Computed values

## shorted metal-ferroelectric-metal structure of Pca2_1 Hf₀.₅Zr₀.₅O₂(001) with Mo(110) as top and bottom electrodes, 8 cation planes thick, ordered alloy, bcc Mo strained to fit the film, abrupt single-domain model, polarization counted from cubic fluorite, with 1/2 F added for each outermost cation at its top interface, polarized toward the top interface, at the interface that the polarization points toward
r2SCAN+rVV10 results
remark: not checked against measurements
areal density of contacts from the film's Hf to the electrode's Mo: 12.6 per nm²
shortest length of contacts from the film's Hf to the electrode's Mo: 3.00 Å
mean length of contacts from the film's Hf to the electrode's Mo: 3.34 Å